{"compound": "niobium", "system": "substitutional vanadium atom adjacent to a monovacancy, in the lowest form on its migration path", "method": "DFT-PBEsol", "remark": "this method missed its lab check", "Ω_rel [Å³]": -12.3}
{"compound": "aluminum nitride", "system": "nearest-neighbor Ti_Al–Zr_Al pair, charge +1, spin 1/2, about Cs symmetry, nucleus: Zr with 5 N at 2.03 to 2.87 Å, part of the defect, 3.12 Å from the atom with the most spin", "method": "r2SCAN on HSE06 geometries", "remark": "hardly checked against measurements for such a metal; the isotropic part is numerically unsure by about 3 MHz; the isotropic part lacks core polarization; in a test radical the isotropic part was over 25% off the all-electron value", "isotropic ⁹¹Zr HFCC [MHz]": 8.29}